We ran GGA-PBEsol on Bi at the Si position (Bi<sub>Si</sub>) in Ge<sub>3</sub>Si<sub>3</sub>N<sub>8</sub> in No. 146 (1 in every 6 substituted) (remark: doubtful: the moment doesn't fit the electron count, so bands are partly filled on this k-mesh) and found that its net spin moment of the cell is 0.777 μB and its largest spin moment on one atom is 0.150 μB.
When Mg substituting for Sn in SnSi3Ge4 in P-43m (1 in 4) is calculated with GGA-PBEsol (remark: doubtful), the net spin moment of the cell is 0.887 μB and the largest spin moment on one atom is 0.059 μB.
We ran DFT-LDA on a neutral Al vacancy defect (Vac<sub>Al</sub>) (site 3 of 4) in kyanite (Al<sub>2</sub>SiO<sub>5</sub>) in No. 2 (simulation box of 32 atoms) and found that its net spin moment of the cell is 2.999 μB.
We ran PBEsol+U on Mn at the Zn position (Mn<sub>Zn</sub>) in MgZn<sub>2</sub>O<sub>3</sub> in No. 44 (dopant: Mn, 10%) and found that its net spin moment of the cell is 5 μB and its largest spin moment on one atom is 4.539 μB.
We ran GGA-PBEsol on a neutral Mg vacancy (6-fold site) in Mg2SiGeO6 in Cm (30-atom cell) and found that its net spin moment of the cell is 2 μB and its largest spin moment on one atom is 0.530 μB.
We ran GGA-PBEsol on neutral antisite Al on the Te sublattice (Al<sub>Te</sub>) in Al<sub>2</sub>CTe in No. 160 (simulation box of 64 atoms) (remark: doubtful) and found that its net spin moment of the cell is 0.250 μB and its largest spin moment on one atom is 0.014 μB.
When a neutral Ge vacancy defect (Vac<sub>Ge</sub>) (site 2 of 3) in Sn<sub>3</sub>Ge<sub>3</sub>N<sub>8</sub> in No. 6 (simulation box of 28 atoms) is calculated with PBE+D3, the net spin moment of the cell is 4 μB and the largest spin moment on one atom is 1.033 μB.
We ran revPBE on a neutral In vacancy defect (Vac<sub>In</sub>) in Rb<sub>3</sub>InS<sub>3</sub> in No. 12 (simulation box of 28 atoms) and found that its net spin moment of the cell is 1 μB and its largest spin moment on one atom is 0.411 μB.
When neutral H in an interstitial position (H<sub>i</sub>) in GaAlN<sub>2</sub> in No. 156 (simulation box of 36 atoms) is calculated with GGA-PBEsol, the net spin moment of the cell is 0.926 μB and the largest spin moment on one atom is 0.227 μB.
When In at the Cd position (In<sub>Cd</sub>) (next to 1 S and 3 Te) in Cd<sub>2</sub>Zn<sub>3</sub>S<sub>3</sub>Te<sub>2</sub> in No. 160 (dopant: In, 25%) is calculated with r²SCAN (remark: doubtful), the net spin moment of the cell is 0.416 μB and the largest spin moment on one atom is 0.069 μB.
When a neutral Si vacancy defect (Vac<sub>Si</sub>) (site 8 of 8) in GeSi<sub>2</sub> in No. 8 (simulation box of 36 atoms) is calculated with HSE (remark: doubtful), the net spin moment of the cell is 0.000 μB.
We ran GGA-PBEsol on a neutral Ge vacancy defect (Vac<sub>Ge</sub>) in GeSiO<sub>4</sub> in No. 14 (simulation box of 36 atoms) (remark: doubtful: the moment doesn't fit the electron count, so bands are partly filled on this k-mesh) and found that its net spin moment of the cell is 3.218 μB and its largest spin moment on one atom is 0.370 μB.
When C at the N position (C<sub>N</sub>) (site 3 of 8) in GeSi<sub>2</sub>N<sub>4</sub> in No. 6 (dopant: C, 12.5%) is calculated with r²SCAN+D3(BJ), the net spin moment of the cell is 1 μB and the largest spin moment on one atom is 0.244 μB.
We ran GGA-PBEsol on a neutral As vacancy defect (Vac<sub>As</sub>) (site 2 of 5) in In<sub>3</sub>Ga<sub>3</sub>As<sub>5</sub>Sb in No. 156 (simulation box of 48 atoms) (remark: doubtful: the moment doesn't fit the electron count, so bands are partly filled on this k-mesh) and found that its net spin moment of the cell is 0.556 μB and its largest spin moment on one atom is 0.056 μB.
We ran GGA-PBE on a neutral Pb vacancy defect (Vac<sub>Pb</sub>) in rock-salt lead monotelluride in No. 225 (simulation box of 32 atoms) (remark: doubtful: the moment doesn't fit the electron count, so bands are partly filled on this k-mesh) and found that its net spin moment of the cell is 1.171 μB and its largest spin moment on one atom is 0.165 μB.
We ran GGA-PBEsol on neutral antisite Cr on the Si sublattice (Cr<sub>Si</sub>) in a sheet of CrSiTe<sub>3</sub> (chromium silicon tritelluride) (simulation box of 30 atoms) and found that its net spin moment of the cell is 20 μB and its largest spin moment on one atom is 2.793 μB.
We ran GGA-PBE on a neutral Sr vacancy defect (Vac<sub>Sr</sub>) in Ba<sub>3</sub>SrO<sub>4</sub> in No. 221 (simulation box of 32 atoms) and found that its net spin moment of the cell is 1.992 μB and its largest spin moment on one atom is 0.146 μB.
We ran PBE0 on Cd at the In position (Cd<sub>In</sub>) in InGaS<sub>2</sub> in No. 187 (1 in every 8 substituted) (remark: doubtful) and found that its net spin moment of the cell is 0.500 μB and its largest spin moment on one atom is 0.070 μB.
We ran PBEsol+D3 on a neutral P vacancy defect (Vac<sub>P</sub>) in AlPS<sub>2</sub>Se<sub>2</sub> in No. 81 (simulation box of 24 atoms) (remark: doubtful) and found that its net spin moment of the cell is 0.450 μB and its largest spin moment on one atom is 0.040 μB.
We ran r²SCAN on N at the O position (N<sub>O</sub>) in CsO (caesium peroxide) in No. 71 (1 in every 16 substituted) and found that its net spin moment of the cell is 1 μB and its largest spin moment on one atom is 0.488 μB.
We ran DFT-LDA on neutral Li in an interstitial position (Li<sub>i</sub>) in tetragonal zirconium(IV) oxide (simulation box of 24 atoms) (remark: doubtful: the moment doesn't fit the electron count, so bands are partly filled on this k-mesh) and found that its net spin moment of the cell is 0.543 μB and its largest spin moment on one atom is 0.035 μB.
When a neutral O vacancy defect (Vac<sub>O</sub>) (next to 2 Li, 1 Ni and 1 W) in Li<sub>2</sub>NiW<sub>2</sub>O<sub>8</sub> in No. 2 (simulation box of 26 atoms) is calculated with MS2, the net spin moment of the cell is 4 μB and the largest spin moment on one atom is 1.663 μB.
When a neutral H vacancy defect (Vac<sub>H</sub>) in alpha-cesium hydrogen fluoride (simulation box of 32 atoms) is calculated with GGA-PBEsol, the net spin moment of the cell is 1 μB and the largest spin moment on one atom is 0.474 μB.
We ran r²SCAN+D3(BJ) on neutral antisite Ga on the P sublattice (Ga<sub>P</sub>) in 3C-gallium monophosphide (simulation box of 32 atoms) (remark: doubtful: the moment doesn't fit the electron count, so bands are partly filled on this k-mesh) and found that its net spin moment of the cell is 0.889 μB and its largest spin moment on one atom is 0.123 μB.
We ran GGA-PBEsol on a neutral Ba vacancy defect (Vac<sub>Ba</sub>) in Ba<sub>2</sub>CuO<sub>2</sub>Br in No. 166 (simulation box of 24 atoms) and found that its net spin moment of the cell is 2 μB and its largest spin moment on one atom is 0.269 μB.
We ran DFT-LDA on a neutral Al self-interstitial (Al<sub>i</sub>) in GaAl<sub>3</sub>B<sub>2</sub>N<sub>6</sub> in No. 8 (simulation box of 36 atoms) (remark: doubtful: the moment doesn't fit the electron count, so bands are partly filled on this k-mesh) and found that its net spin moment of the cell is 0.870 μB and its largest spin moment on one atom is 0.233 μB.
We ran PBE+D3 on a neutral Mg vacancy defect (Vac<sub>Mg</sub>) in MgZnO<sub>2</sub> in No. 166 (simulation box of 28 atoms) and found that its net spin moment of the cell is 1.999 μB and its largest spin moment on one atom is 0.192 μB.
We ran PBEsol+D3(BJ) on Ge at the Bi position (Ge<sub>Bi</sub>) in In<sub>2</sub>Al<sub>2</sub>P<sub>3</sub>Bi in No. 6 (1 in every 4 substituted) (remark: doubtful) and found that its net spin moment of the cell is 0.160 μB and its largest spin moment on one atom is 0.025 μB.
When neutral antisite Na on the Y sublattice (Na<sub>Y</sub>) in NaYS<sub>2</sub> (sodium yttrium sulfide) in No. 166 (simulation box of 28 atoms) is calculated with DFT-LDA (remark: doubtful), the net spin moment of the cell is 0.371 μB and the largest spin moment on one atom is 0.042 μB.
We ran GGA-PBE on Fe at the Zr position (Fe<sub>Zr</sub>) in cubic barium zirconium oxide (1 in every 8 substituted) and found that its net spin moment of the cell is 4 μB and its largest spin moment on one atom is 3.476 μB.
When neutral H in an interstitial position (H<sub>i</sub>) in GaAl<sub>3</sub>N<sub>4</sub> in No. 26 (simulation box of 32 atoms) is calculated with r²SCAN+rVV10, the net spin moment of the cell is 1 μB and the largest spin moment on one atom is 0.292 μB.
When P at the Se position (P<sub>Se</sub>) (site 2 of 2) in Sn<sub>2</sub>S<sub>3</sub>Se in No. 156 (dopant: P, 16.7%) is calculated with r²SCAN+D3(BJ) (remark: doubtful: the moment doesn't fit the electron count, so bands are partly filled on this k-mesh), the net spin moment of the cell is 0.750 μB and the largest spin moment on one atom is 0.139 μB.